First-principles data

The complex formed by nitrogen substituting for oxygen and scandium substituting for hafnium in ordered Hf₀.₅Zr₀.₅O₂ [Pc] (polar orthorhombic phase, Hf and Zr in alternate (001) planes, charge +1, spin 1/2, on the O site with 2 Hf and 1 Zr at a mean 2.11 Å, about C1 symmetry, nucleus: Zr with 6 O at 2.04 to 2.24 Å and 1 N at 2.21 Å, 2.21 Å from the atom with the most spin) was studied in PBEsol on HSE06 geometries (remark: the isotropic part is numerically unsure by about 3 MHz; the isotropic part lacks core polarization), where its isotropic ⁹¹Zr HFCC equals 6.49 MHz.
Within PBEsol on HSE06 geometries, C on O's site next to Y on Zr's site in monoclinic ZrO2 [P21/c] (charge +2, spin 1/2, on the O site with 3 Zr at a mean 2.09 Å, about C1 symmetry, nucleus: Zr with 7 O at 2.10 to 2.23 Å, 2.93 Å from the atom with the most spin) (remark: the isotropic part is numerically unsure by about 3 MHz; the isotropic part lacks core polarization) is found to have an isotropic ⁹¹Zr HFCC of -10.9 MHz.